Simulation summary

formula, symmetry, case, method, remark, result
amorphous SiO2 with 4.1 OH per nm², -, "band of the Si-O stretch of OH bonded to Si (the lower in wavenumber of 2 such; one mode per cell) at the reacting site before the step O-H* + O-Si(nPr)Cl2* → (O)2Si(nPr)Cl* + HCl (earlier: Si(nPr)Cl3 binds at O-H and loses Cl as HCl), 1.5 nm² cell", PBEsol, "one small patch, and a learned potential made the glass", average bond length for the stretching mode 1.642 Å
Pt2Al3, P-3m1, "free-standing [0001] NW (diameter 0.97 nm), 24 atoms per unit cell, composition Al14Pt10, T = 300 K, transport along the wire axis", PBEsol on rescaled r²SCAN geometries, not checked against measurements, ballistic conductance 4.79 G₀; specific ballistic conductance G_b/A 0.506 ×10¹⁵ S/m²; specific ballistic conductance (G/A) divided by its bulk value 1.53; σ/σ_bulk in the constant relaxation time approximation with τ = τ_bulk 1.03
Pd diffusion along the coincidence interface of Cu(111) with Ti-terminated TiN(111), -, "matched at 4:3 surface cells, rotated by 30°, TiN strained by -2.4% and -2.4%", RPBE, the same calculation in r2SCAN missed its lab check; an idealized interface; may depend on the cell's width, segregation energy from the energetically most favorable site in bulk copper (negative if exothermic) -0.26 eV
"Si0.5Ge0.5(100), with OH on each dimer's Si and H on its Ge, on alternate sides of the row", -, "surface Si atom (bonded to O, Si and Ge, and to C of the adsorbate; 1.5 Å below the adsorbate-free surface's top heavy atom) beside reacted hexafluorobutadiene (inserted into a surface Ge-Si bond), coverage 0.82 per nm²", HSE06 ΔSCF on r²SCAN+rVV10 geometries, "its lab check passed, but had no case like this; one random arrangement of the alloy; other products may be lower", BE(Si 2p3/2) relative to E_vac of the surface prior to adsorption (single-line experimental calibration) 105.05 eV; ΔBE(Si 2p3/2) vs. the substrate peak 1.31 eV
interstitial Ga near the a-Al2O3/a-InGa3Zn2O8 interface, -, "5.2 Å from interface 2 in a-Al2O3, bonded to 4 O for q = +3 and to 1 O for q = +1", TASK, one site in one model; the same calculation in HSE06 missed its lab check, defect level (+3/+1) above E_V of a-InGa3Zn2O8 2.65 eV
a free-standing (101) film of 8 cation layers cut from polar orthorhombic (Pca21) ZrO2, -, "polar axis c, with 1 × (O added as a peroxide) on each face per 37 Å² cell", one-shot HSE06 on r²SCAN+rVV10 orbitals and geometries, not checked against measurements; includes the effect of the field from its faces' net charge; the bare film is only metastable; it may have no barrier to the lower form; only metastable, "energy of the peroxide-bearing film minus that of the bare film and the O2 consumed, per added O 0.085 eV"
N2O* → N2* + O* on Mo(110) precovered with 4.5 N(CH3)2/nm², -, 1.12 nm² surface supercell, r²SCAN+rVV10//rev-vdW-DF2, "the same calculation in rev-vdW-DF2 missed its lab check on clean surfaces' barriers; the barrier may be far too high, as the path may not begin at the reactant's lowest pose; the barrier may be far too high, as the top wasn't joined to the reactant; any barrier to entering the layer is left out; no saddle, as the path falls straight to the products", "barrier along the proposed path, relative to the gas-phase reactant -2.33 eV"
"fluorinated α-Al2O3(0001), with 10.2 F per nm²", -, "reaction Al* + F* + HI(g) → AlI* + HF(g) at a top Al atom (originally bonded to 3 F and 3 O), in a rebuilt form of the surface, 1.37 nm² cell", ωB97M-V//r²SCAN+rVV10, "not checked against measurements; the surface has many rebuilt forms, and lower ones may exist", energy change on ligand uptake -0.02 eV
reaction Rh(CH2CHCHCH2)(Cp)* → Rh(CH2CHCHCH)(Cp)* + H* on Rh(111) precovered with 5.7 NH per nm², -, 1.57 nm² surface supercell, harmonic transition-state theory on RPBE//rev-vdW-DF2, "may be too fast, as any rise to the separated fragments isn't counted", "log10 of the probability of reaction per impinging gas molecule at 300 °C, provided the layer does not block it -27.4"
clean cobalt (0001) surface, -, "reaction W(CO)5* → W(CO)4* + CO* (further dissociation; following W(CO)6 → W(CO)5* + CO*; the grafted W is bonded to three Co of the surface), surface cell area 0.84 nm²", RPBE//r²SCAN+rVV10, not checked against measurements; the initial surface has a lower form, reaction energy ΔE 0.17 eV; reaction energy into the product at the optimal site identified -0.10 eV
bare GaN(10-10), -, "C atom (bonded to 3 H and C; one of 2 alike) of intact adsorbed acetylacetone (enol), coverage 1.01 per nm²", PBEsol ΔSCF on r²SCAN+rVV10 geometries, "not checked against measurements; at best metastable, as a reacted form is lower", "C 1s BE shift relative to the free Hacac molecule (C bonded to 3 H and C), 2-atom average -1.49 eV"
Al(CH3CH(CH2)CH3)Cl adsorbed on Al/Ru-terminated RuAl(110), -, -, rev-vdW-DF2, -, "q_ads (Bader) 0.48 e; adsorbate-induced work function change, one adsorbate per 1.01 nm² -0.35 eV; highest harmonic wavenumber of the adsorbate 3003 cm⁻¹"
transition state for diffusion of B into the Si-terminated C49-TiSi2(021) surface, -, "axes a < c < b, 1.2 B atoms/nm², between its most stable site on the surface and that up to 2.37 Å deep", rev-vdW-DF2, the real surface would probably be partly covered by its own adatoms; the saddle leads to a state with a displaced host atom, "smaller of the two boron normal-mode frequencies transverse to the reaction path with the host immobilized 425 cm⁻¹; B vibrational frequency (higher of two transverse modes, frozen lattice) 475 cm⁻¹"
amorphous In-Ga-O with In:Ga = 1:5, -, "Ga atom (with a share of the trapped electrons; neighbours O at 1.82, 1.86 and 1.91 Å; nearest metal Ga at 2.43 Å; 1.27 Å from the defect) at an O vacancy (charge 0; the missing O was bonded to 1 In and 2 Ga; nearest metals Ga at 1.3 Å, Ga at 1.8 Å, In at 2.4 Å, Ga at 3.3 Å and Ga at 3.6 Å)", HSE06 ΔSCF on r²SCAN geometries, not checked against measurements; a learned potential made the glass, core-electron binding energy shift ΔCEBE of Ga 2p from the Ga mean in the defect-free film -1.11 eV
"amorphous mixed oxide of indium, gallium and zinc in the atomic proportions 4:1:1", -, "O atom (neighbours Ga at 2.01 Å (which has 6 O), In at 2.14 Å (5 O), In at 2.19 Å (6 O)), quench 5, defect-free, rearranged to lower energy, 1 eV broadening, energies calibrated to expt. ZnO peak", r²SCAN with half a core hole, such values missed their lab check; a learned potential made the glass, "leading-edge position of the O K-edge XAS at σ_abs = 0.25 Mb 530.71 eV; absorption-weighted mean photon energy ⟨E⟩ at the O K edge from 528 to 548 eV 538.29 eV; 1st peak energy in O K-XANES (of 4 peaks) 532.8 eV; photon energy of O K-edge absorption peak 2 of 4 535.9 eV; E_peak (O K-edge absorption, peak 3 of 4) 539.8 eV; photon energy of the 4th of 4 absorption maxima at the oxygen K edge 546.0 eV"
bare palladium (111) facet, -, "etch step HCl(g) → Cl (on 3 Pd) + H (on 3 Pd) (HCl breaking its H-Cl bond), surface unit cell of 1.05 nm²", RPBE//r²SCAN+rVV10, not checked against measurements; its electronic state is in doubt, E_ads before reaction (negative = bound) 0.16 eV; reaction energy from the separated reactants to the product -0.62 eV
bilayer of WSiGeN4 (N-Ge-N-W-N-Si-N from the bottom) on WSiGeN4 (N-Si-N-W-N-Ge-N from the bottom) sliding from AbBcBbA BcCaCcB to AbBcBbA CaAbAaC stacking, -, "stacking written from the bottom layer up, anion sites capitalized", optB86b-vdW, not checked against measurements, "lattice parameter fixed to that of the isolated monolayer 2.957 Å; shift in the vacuum electrostatic potential step, Δ(V_above − V_below) -170.4 mV; reversible 2D polarisation P_⊥ (half the absolute change in perpendicular dipole moment per unit area) 0.754 pC/m; maximum shear stress along the interlayer sliding path 503 MPa; 2D elastic tensor component C11 of one layer 508.2 N/m; 2D elastic tensor component C12 of one layer 147.5 N/m"
gaseous Si(NEt2)(OMe)2, -, name: (diethylamido)dimethoxosilicon, G0W0@ωB97X-D3(BJ)//ωB97X-D3(BJ), not checked against measurements, "E_B of occupied level 19 (numbered from the HOMO, degenerate levels grouped) 16.4 eV; E_B of occupied level 20 (numbered from the HOMO, degenerate levels grouped) 16.6 eV; E_B of occupied level 21 (numbered from the HOMO, degenerate levels grouped) 17.6 eV; E_B of occupied level 22 (numbered from the HOMO, degenerate levels grouped) 19.4 eV; E_B of occupied level 23 (numbered from the HOMO, degenerate levels grouped) 20.8 eV; E_B of occupied level 24 (numbered from the HOMO, degenerate levels grouped) 22.4 eV"
NH3(ads) → NH2(ads) + H(ads) on Me-amd-precovered (1.9 nm⁻²) Ru(0001), -, "1.59 nm² cell, Me-amd: N,N'-dimethylacetamidinate", rev-vdW-DF2, this method missed its lab check on clean surfaces' barriers; the clean surface's cell may differ in width, difference in gas-referenced transition-state energy between the covered and clean surfaces (covered − clean) 0.27 eV
interstitial O near the a-HfO2/a-SiO2 interface, -, "host: amorphous HfO2, depth from interface 2: 2.1 Å, coordination at charge 0: 1 Hf + 1 Si, at charge -2: 2 Hf + 1 Si", HSE06, one site in one model; a metastable level; the defect moves or rebonds away from this site; its depth differs with its charge; this method missed its lab check, defect level (0/-1) above E_V of a-HfO2 2.15 eV; depth of the (0/-1) defect level below the conduction band edge of amorphous HfO2 3.41 eV; defect level (0/-1) above E_V of a-SiO2 2.62 eV; depth of the (0/-1) defect level below the conduction band edge of amorphous SiO2 4.85 eV
"amorphous mixed oxide of indium, gallium and zinc in the atomic proportions 3:2:1", -, "O atom (bonded to 1 In, 1 Ga and 1 Zn; 3.15 Å from the defect) at an O vacancy with one H 2.9 Å away (charge -1; as H on metal; the missing O was bonded to 1 In, 1 Ga and 2 Zn; the metals nearest to the vacant site are Ga at 1.7 Å, In at 1.9 Å, Zn at 2.2 Å, Zn at 2.3 Å and In at 3.6 Å)", r2SCAN, "not checked against measurements; a learned potential made the glass; it may ionize in a larger cell; metals trap two of the electrons, and in HSE06 such forms are almost never as stable as charge +1; without the cell's charged background, about 0.2 eV higher per unit of positive charge; with the core hole its sign may differ", initial-state oxygen 1s core-electron binding energy minus its mean value in the film without defects -0.16 eV; initial-state O 1s core-level binding energy shift relative to the same atom in the defect-free structure 0.04 eV
amorphous In-Ga-O with In:Ga = 3:1, -, "In atom (bonded to 5 O and 1 H; to 6 O without the defect; 2.04 Å from the defect) at interstitial H (charge -1; as H on metal; nearest metals In at 1.8 Å, In at 2.0 Å, Ga at 2.9 Å, In at 3.1 Å and In at 3.3 Å)", r2SCAN, "such values missed their lab check, which had only other elements; a learned potential made the glass; usually not the lowest form at this charge", ¹¹⁵In nuclear quadrupole coupling constant (C_Q) -260 MHz; η (EFG) 0.59
(10-10)-oriented β-Si3N4 with 4.5 NH2 and 4.5 NH surface species per nm², -, "band of the Si-N stretch of NH2 bonded to Si (mixed with the antisymmetric Si-N stretch of NH bonded to two Si; 4 modes per cell) at the reacting site before the step N-H* + Hf(NMe2)4 → N-Hf(NMe2)3* + HNMe2, 1.3 nm² supercell", PBEsol, not checked against measurements, surface-normal component of the infrared intensity per cell 130 km/mol
an O vacancy near the interface of amorphous SiO2 on β-Ga2O3(-201), -, "4.2 Å into the amorphous SiO2 from interface 2, at a site bonded to 2 Si", HSE06, one site in one model; shallow levels aren't counted, stable charge with the Fermi level at the VBM of β-Ga2O3 2 e; stable charge with the Fermi level at the CBM of β-Ga2O3 0.00 e
m-HfO2, -, "Ta_Hf–La_Hf pair, lowest-energy configuration for each charge state", DD-r²SCAN, not checked against measurements, "relaxation volume of the defect with charge 0 9.9 Å³; dE_f/dε for biaxial strain in the (001) plane, tension positive, q = 0 -199 meV/%; dE_f/dε (uniaxial stress ∥ [100], tensile ε > 0, q = 0) -65 meV/%"
anatase TiO2, I41/amd, "interstitial Ru, in the lowest form on its migration path", PBEsol, not checked against measurements, "ΔV_rel (q = +2, E_F = E_V) 12.6 Å³; Ω_rel for q = +2 with E_F at the conduction-band minimum 10.2 Å³"
wurtzite ZnO with 25% Cd on the cation sublattice, -, "film orientation (0001), +3% biaxial strain, single quasi-random Zn36Cd12O48 supercell, lowest unconstrained path located for switching 48 formula units", r²SCAN+rVV10, not checked against measurements, ΔE_sw (switching barrier) 43.0 meV per formula unit
shorted metal-ferroelectric-metal structure of Pca2_1 ZrO2(001) with B-terminated ZrB2(0001) as top and bottom electrodes, -, "8 cation layers thick, AlB2-type ZrB2 strained to match the film, abrupt interfaces, single domain, polarization referenced to cubic fluorite", LDA on r²SCAN+rVV10 geometries, the same calculation in HSE06 missed its lab check, electron barrier height for polarization directed toward the interface 1.78 eV; hole injection barrier at the electrode to which the polarization points 2.07 eV
HfZrO4, Pc, "H_i–La_Zr pair, polar orthorhombic phase, Hf and Zr in alternate (001) planes, charge +1, spin 1/2, about C1 symmetry, nucleus: O with 1 O at 2.07 Å, 1 Hf at 2.08 Å, 1 Zr at 2.12 Å and 1 La at 2.31 Å, with the most spin", HSE06, "a lower, rearranged state exists", integrated p spin density inside the atomic PAW sphere 0.454 electrons
aqueous cleavage of the Si-O bond of Si(OH)3-OPO(OH)2 (a cluster model of phosphosilicate glass) by two HF, -, "1 M pre-complexed etchant, +3 explicit H2O, associative route", ωB97M-V/C-PCM//B3LYP-D4, this method missed its lab check, "Gibbs free energy of association of the separated reactants into the reactant complex at 25 °C -2.7 kJ mol⁻¹; first transition-state free energy with respect to infinitely separated reactants (silicon–fluorine bond formation and hydrogen transfer, 25 °C) 34.5 kJ mol⁻¹; relative Gibbs energy of the intermediate adduct (25 °C, separated reactants taken as zero) -13.3 kJ mol⁻¹; ΔG_TS2 relative to the free reactants (Si-O breaking, T = 25 °C) 12.0 kJ mol⁻¹; Gibbs free energy of the product complex relative to the separated reactants at 25 °C -24.6 kJ mol⁻¹"
"amorphous mixed oxide of indium, gallium and zinc in the atomic proportions 1:3:6", -, "O atom (bonded to 1 In, 1 Ga and 1 Zn; 3.79 Å from the defect) at an O vacancy holding two H (charge +2; as one H on metal and a hydroxyl; the missing O was bonded to 2 Ga and 1 Zn; nearest metals Ga at 1.8 Å, Ga at 1.9 Å, Zn at 2.6 Å, Zn at 3.2 Å and Ga at 3.4 Å)", HSE06 on r²SCAN geometries, such values missed their lab check; a learned potential made the glass, ¹⁷O quadrupolar coupling constant C_Q 3.77 MHz
adsorbed Cu monomer at a type-B step (triangular microfacet) on Os(0001), -, -, PBEsol, the same calculation in r2SCAN+rVV10 missed its lab check on barriers, "hop barrier on the terrace at the top of the step 0.168 eV; diffusion barrier for hopping along the lower step edge 0.526 eV; step-down diffusion barrier via the hopping mechanism, relative to the upper-edge site 0.468 eV; Ehrlich–Schwoebel barrier for hopping (step-descent saddle energy minus terrace saddle energy) 0.314 eV"